Computed values

## S1 Ta2, vanadium-for-Ta substitution (13-fold site) in a sheet, V doping level: 25%
r2SCAN+D3(BJ)-ATM results
remark: doubtful: the moment doesn't fit the electron count, so bands are partly filled on this k-mesh
net μ_spin per cell: 1.265 μ_B
maximum local spin moment: 1.260 μ_B

## Ba2 O6 Sb1 Sc1 in Fm3̄m, no. 225, point defect Ge_Sb, 1-in-4 replacement
MACE-MPA-0 (machine-learned potential) results
ΔE_sub: 1.01 eV

## HfZr3S4Se4 in P3, Sb substituting for S (next to 1 Hf and 2 Zr), 1 in 12
rMS-RPBEl results
remark: doubtful: it includes the strain energy of another functional's geometry
ΔE_sub: 3.10 eV

## Ge2 S4 Se4 Si1 Sn1 in P2, no. 3
r2SCAN meta-GGA results
V/N: 26.9 Å3/atom

## FeIr3 in Pm-3m, In substituting for Ir, 1 in 24
MACE-MPA-0 (machine-learned potential) results
ΔE_sub: 0.72 eV

## Mo3 S8 Ti1 in Pmm2, no. 25, neutral point defect V_S (site 1 of 4), supercell size: 24 atoms, reference: pure elements
DFT-LDA results
remark: doubtful: it includes the strain energy of another functional's geometry
defect formation enthalpy ΔH_f: 2.70 eV

## Ca2 Cu3 Ge4 Zn1 in P4̄m2, no. 115, neutral point defect Ge_Cu (5-fold site), supercell size: 30 atoms, reference: pure elements
PET-MAD-S 1.6 (machine-learned potential) results
defect formation enthalpy ΔH_f: 0.76 eV

## AgSbTe2 in Fd-3m, (110) surface, 9.0 Å film
DFT (PBEsol) results
surface energy σ: 0.29 J/m²

## Ba1 S6 in C2/c, no. 15
MACE-MPA-0 (machine-learned potential) results
V/N: 29.3 Å3/atom

## Cu2 S3 Si1(100) surface in Imm2, no. 44, slab thickness = 10.9 Å
DFT-LDA results
electron affinity (EA): 4.66 eV

## In1 P1 S2 Se2(100) surface in C2, no. 5, slab thickness = 8.8 Å
HSE12s results
computed band gap: 2.49 eV

## LaRhNiSnAs in P4/nmm, (100) surface, 12.8 Å film
r2SCAN meta-GGA results
surface energy σ: 0.97 J/m²